triclinic Cs$_2$LiNp$_3$S$_8$ (P1) | r2SCAN+rVV10 | hole effective mass m$_h$* at 16° from the (100) normal: 2.8 mₑ | hole effective mass m$_h$* at 8° from [010]: 3.8 mₑ
orthorhombic C4AF (Pnma) | r2SCAN+U | m*$_h$,a: 0.73 mₑ | hole mass parallel to the c-axis: 1.1 mₑ